compound; case; functional; remark; result
TiN(111) surface with a full O monolayer at bulk-continuation N sites, one in three O present as O-H; reaction O-H* + CoCp(CO)2 → O-Co(CO)2* + CpH (CoCp(CO)2 = dicarbonyl(cyclopentadienyl)cobalt), 0.93 nm² supercell; rev-vdW-DF2//r²SCAN+rVV10; not checked against measurements; energy of the separated products relative to the separated reactants 1.10 eV
W (110), bare; "reaction CH3S* + H2O → MeSH + OH* at a full inhibitor layer of methanethiol (bound by MeSH → CH3S* + ½ H2; 8.1 per nm²), 1.48 nm² supercell"; rev-vdW-DF2//r²SCAN+rVV10; "r2SCAN+rVV10 missed its lab check on layers' densities and losses; other bonds change too"; energy of the separated products relative to the separated reactants 0.74 eV
amorphous WO3 with 4.1 OH/nm² (model of the native oxide on W); "reaction Hf(NMe2)4 → HfC8H24N4(H2)* (in which the surface's O-H bond parts, with what it took from the surface in brackets; Hf(NMe2)4 = tetrakis(dimethylamido)hafnium) at a full inhibitor layer of butylphosphonic acid (bound by BuPO3H2 + OH* → PC4H10O3* + H2O; 1.4 per nm²), 1.46 nm² supercell"; HSE06-D3(BJ)//r²SCAN+rVV10; "not checked against measurements; one patch of a glass that a learned potential made"; reaction energy from the separated reactants to the adsorbed products -3.45 eV
Cu (100), bare; "reaction Hf(NMe2)4 → C8H23HfN4* + H* (by C-H scission; Hf(NMe2)4 = tetrakis(dimethylamido)hafnium) at a full inhibitor layer of butanethiol (bound by BuSH → C4H9S* + ½ H2; 5.9 per nm²), less one molecule per cell,, 1.01 nm² supercell"; r²SCAN+rVV10; "not checked against measurements; a product has no bond to the surface, and might desorb; the reference layer relaxed to a lower form"; reaction energy from the separated reactants to the adsorbed products 0.65 eV
amorphous MoO3 slab with a surface OH density of 4.1 per nm², modeling the native oxide on molybdenum; "reaction [C5H5N]* + Ru(tmm)(CO)3 → [C5H5N]Ru(tmm)(CO)2* + CO (Ru(tmm)(CO)3 = tricarbonyl(trimethylenemethane)ruthenium) at a full inhibitor layer of pyridine (bound by pyridine → C5H4N* + H*; 2.0 per nm²), less one molecule per cell,, 1.46 nm² supercell"; optB88-vdW//r²SCAN+rVV10; "not checked against measurements; one patch of a glass that a learned potential made"; reaction energy from the separated reactants to the adsorbed products 1.03 eV
amorphous SiO2 with 4.1 OH/nm²; reaction AlHMe2 → AlC2H6* + H* (AlHMe2 = hydridodimethylaluminium), 1.45 nm² supercell; optB88-vdW//r²SCAN+rVV10; "not checked against measurements; one patch of a glass that a learned potential made; the slab has a lower form"; reaction energy from the separated reactants to the adsorbed products -2.26 eV
aminated monoclinic HfO2(001), with 3.8 bridging NH2 and 3.8 bridging OH per nm²; reaction N-H* + RuO4 → N-RuO3(OH)* (with one of the surface's N pulled off it and onto the Ru in the product's settled form), 1.06 nm² cell; rev-vdW-DF2//r²SCAN+rVV10; "not checked against measurements; the slab has a lower form"; reaction energy from the separated reactants to the adsorbed products, with the surface annealed -0.69 eV
Mo (110), bare; reaction Hf(MeCp)2Me2 → Hf(MeCp)Me2* + MeCp* (Hf(MeCp)2Me2 = dimethylbis(methylcyclopentadienyl)hafnium), 1.12 nm² supercell; r²SCAN+rVV10; not checked against measurements; reaction energy from the separated reactants to the adsorbed products, with the surface annealed -3.28 eV
Ru (0001), bare; "reaction [C5H7O2]* + HfCp2Me2 → Me* + [C5H7O2]Hf(C5H5)2Me* (HfCp2Me2 = bis(cyclopentadienyl)dimethylhafnium) at a full inhibitor layer of acetylacetone (enol) (bound by Hacac → C5H7O2* + ½ H2; 2.5 per nm²), less one molecule per cell,, 1.57 nm² supercell"; rev-vdW-DF2//r²SCAN+rVV10; not checked against measurements; reaction energy from the separated reactants to the adsorbed products -1.51 eV
clean, unfunctionalized surface of amorphous Al2O3; reaction Hf(OtBu)4 → Hf(OtBu)3* + OtBu* (Hf(OtBu)4 = tetrakis(tert-butoxo)hafnium), 1.11 nm² supercell; r²SCAN+rVV10; "not checked against measurements; one patch of a glass that a learned potential made"; reaction energy from the separated reactants to the adsorbed products -4.83 eV
wurtzite CoO(0001) with 5.7 bridging OH per nm² (a model of cobalt's native oxide); reaction O-H* + Mo(C6H6)2 → O-Mo(C6H6)(C6H6·H)*, 1.40 nm² cell; r²SCAN+rVV10; "not checked against measurements; a structure isn't fully relaxed"; reaction energy from the separated reactants to the adsorbed products, with the surface annealed -0.29 eV
model native oxide of Cu: Cu2O(100), bridging OH coverage 5.6 per nm²; "reaction HfCl4 → HfCl4* (between the inhibitors) at a full inhibitor layer of 3-hexyne (bound by hexyne + H* → C6H11*; 2.8 per nm²), 1.43 nm² supercell"; r²SCAN+rVV10; not checked against measurements; reaction energy from the separated reactants to the adsorbed products -1.88 eV
clean c-TaN(100), distorted; reaction MoO2Br2 → MoOBr2* + O*, 1.54 nm² supercell; RPBE//r²SCAN+rVV10; "not checked against measurements; a structure isn't fully relaxed; its electronic state is in doubt; other bonds change too; the ideal slab's distortion is peculiar to this cell; the product is barely a minimum"; reaction energy from the separated reactants to the adsorbed products -3.07 eV
Si(100)-2×1 fully covered by H–Si–Si–OH dimers with the same orientation along the row; reaction Si-H* + MoCl5 → Si-MoCl4* + HCl, 1.18 nm² supercell; HSE06-D3(BJ)//r²SCAN+rVV10; not checked against measurements; reaction energy from the separated reactants to the adsorbed products -0.71 eV
clean (110) surface of NiAl; "reaction [C4H9S]* + MoO2Cl2 → Cl* + [C4H9S]MoO2Cl at a full inhibitor layer of butanethiol (bound by BuSH → C4H9S* + ½ H2; 6.5 per nm²), 0.92 nm² supercell"; rev-vdW-DF2//r²SCAN+rVV10; not checked against measurements; energy of the separated products relative to the separated reactants 0.23 eV
amorphous Si3N4 with 4.3 F and 4.3 NH per nm²; reaction Ru(dmbd)(CO)3 → Ru(dmbd)(CO)2* + CO (Ru(dmbd)(CO)3 = tricarbonyl(2,3-dimethylbutadiene)ruthenium), 1.16 nm² cell; rev-vdW-DF2//r²SCAN+rVV10; "not checked against measurements; its edge-sharing tetrahedra may be unusually reactive; one patch of a glass that a learned potential made; the slab has a lower form"; energy of the separated products relative to the separated reactants 0.83 eV